Q: What does DFT-PBEsol give for a neutral Mn-on-Mg antisite (next to 1 Bi, 10 Mg and 1 Mn) in Mg14MnBi (P-6m2) (32-atom cell, from the pure elements)?
A: The energy of formation is 1.03 eV.

Q: What does PET-OMat-S (machine-learned potential) give for a neutral magnesium-on-cadmium antisite in monoclinic magnesium cadmium zinc sulfide MgCdZnS3 (Cm, #8) (36-atom cell, chemical potentials of the pure elements)?
A: The energy of formation is -1.54 eV.